## LiLa2NbO6 in P21/c
HSE06 results
calculated lowest direct bandgap: 5.16 eV

## orthorhombic CoAsS (cobalt arsenide sulfide) in Pmn2_1
HSE06 results
calculated lowest direct bandgap: 1.78 eV

## tetragonal GeN4SiZn2 in I-4
HSE06 results
calculated lowest direct bandgap: 4.02 eV
ρ: 5.54 g/cc
decomposition energy ΔE_d (compound minus competing phases): 12 meV atom⁻¹

## trigonal O6Pt2Ti in P-31m
HSE06 results
calculated lowest direct bandgap: 3.57 eV

## GeS2 in P42/nmc
optB86b-vdW results
calculated lowest direct bandgap: 1.29 eV

## trigonal InNaSSe in P3m1
r²SCAN+rVV10 results
calculated lowest direct bandgap: 1.94 eV

## rhombohedral CuNa5Sb2 in R-3m
HSE06 results
calculated lowest direct bandgap: 1.38 eV

## rhombohedral BaGa2Ge15In6Sr3 in R3
r2SCAN results
calculated lowest direct bandgap: 0.76 eV